Within HSE, a H interstitial defect complexed with substitutional Zr on the Hf site ($\mathrm{H_{i}}$–$\mathrm{Zr_{Hf}}$) in m-hafnium oxide (spin-polarized, total moment 1 μB at charge state 0 and 0 μB at charge state -1, not the lowest-energy structure but a metastable one at charge state 0) (remark: one charge is never the lowest (negative U); the host also self-traps holes; such barriers missed their lab check, and real ones can be far lower) is found to have a classical hole trapping barrier from configuration-coordinate potential energy curves, defect charge -1 before capture of 0.28 eV and a Marcus hole-capture barrier, q = -1 of 0.08 eV.